First-principles data

Task: estimate the r²SCAN+SOC result for the (001) surface of ThB12 [Fm-3m] (3.8 Å film) (remark: doubtful: it includes the strain energy of another functional's geometry).
Answer: surface energy per unit area 3.39 J/m2

Q: What does PET-OMAD-S (machine-learned potential) give for the (100) surface of HfTiSi2 [Pmn21] (5.5 Å film)?
A: The surface energy per unit area is 2.05 J/m2.

Task: estimate the AM05 result for the (11-20) surface of CuGaSTe [R3m] (6.0 Å film) (remark: doubtful: it includes the strain energy of another functional's geometry).
Answer: surface energy per unit area 0.32 J/m2

Task: estimate the DFT (PBE) result for the (110) surface plane of HfSiO4 [I41/amd] (film 9.4 angstroms in thickness).
Answer: surface energy per unit area 1.20 J/m2

Task: estimate the PBE+D3(BJ) result for the (100) surface plane of SnGeO4 [P-421m] (film 6.9 angstroms in thickness) (remark: doubtful: it includes the strain energy of another functional's geometry).
Answer: surface energy per unit area 1.30 J/m2

Q: What does PET-OMat-S (machine-learned potential) give for the (001) surface plane of ZrSi2 [Cmcm] (film 3.7 angstroms in thickness)?
A: The surface energy per unit area is 1.52 J/m2.

Measurements on Fe (Im-3m) find a mean surface energy of 2.17 J/m².
Task: estimate the DFT (PBE) result for the (110) surface plane of bcc Fe (film 9.9 angstroms in thickness) (remark: doubtful: it includes the strain energy of another functional's geometry).
Answer: surface energy per unit area 2.51 J/m2

Task: estimate the PW91 result for the (110) surface plane of CaF2-type CoSi2 (film 7.5 angstroms in thickness) (remark: doubtful: it includes the strain energy of another functional's geometry).
Answer: surface energy per unit area 1.66 J/m2

Task: estimate the PET-OMAD-S (machine-learned potential) result for the (001) surface of rock-salt TiN [Fm-3m] (10.5 Å film).
Answer: surface energy per unit area 1.38 J/m2

Q: What does DFT (PBE) give for the (100) surface plane of YMnAs2 [P4/nmm] (film 7.7 angstroms in thickness)?
A: The surface energy per unit area is 1.17 J/m2.

Task: estimate the revPBE result for the (110) surface of OsRhAl2 [Fm-3m] (16.9 Å film) (remark: doubtful: it includes the strain energy of another functional's geometry).
Answer: surface energy per unit area 2.14 J/m2

Task: estimate the PET-MAD-S 1.6 (machine-learned potential) result for the (111) surface plane of FeIr3 [Pm-3m] (film 6.5 angstroms in thickness).
Answer: surface energy per unit area 2.65 J/m2

Q: What does SevenNet-0 (machine-learned potential) give for the (11-20) surface plane of NaTaN2 [R-3m] (film 6.2 angstroms in thickness)?
A: The surface energy per unit area is 1.27 J/m2.

Task: estimate the DFT (PBEsol) result for the (100) surface plane of tetragonal ZrAl3 (film 4.0 angstroms in thickness).
Answer: surface energy per unit area 1.87 J/m2

Q: What does SevenNet-0 (machine-learned potential) give for the (100) surface of Ni2InSb [Pmn21] (7.6 Å film)?
A: The surface energy per unit area is 0.81 J/m2.

Task: estimate the DFT (PBEsol) result for the (100) surface plane of Li2VAlO4 [Pmmn] (film 8.1 angstroms in thickness).
Answer: surface energy per unit area 0.71 J/m2